Simulation summary

According to PET-OMat-S (machine-learned potential), N substituting for Se in rock-salt LaSe (Fm-3m) (1 in 16) has a ΔE_sub of 1.74 eV.
According to MACE-MPA-0 (machine-learned potential), In substituting for Au in Au2Cu (P-3m1) (1 in 18) has a ΔE_sub of -0.27 eV.
According to DFT-PBE, chromium replacing nickel in monoclinic NiWO4 (1 in 4) has a ΔE_sub of -2.27 eV.
At the MACE-MPA-0 (machine-learned potential) level, K substituting for Ba in BaPtP (P213) (1 in 8) shows a ΔE_sub of 1.26 eV.